HSE06 on r2SCAN geometries run on amorphous InGaZnO4 with a low mass density of 4.75 g cm⁻³, O atom (bonded to 1 In, 1 Ga and 1 Zn; 3.74 Å from the defect) at an O vacancy (charge 0; the missing O was bonded to 1 In and 3 Zn; nearest metals Zn at 1.6 Å, In at 1.6 Å, Zn at 2.3 Å, Zn at 3.0 Å and Zn at 3.1 Å) (remark: such values missed their lab check; a learned potential made the glass; includes a lasting rearrangement of the glass) finished: ¹⁷O quadrupole coupling C_Q (eQV_zz/h) = 5.07 MHz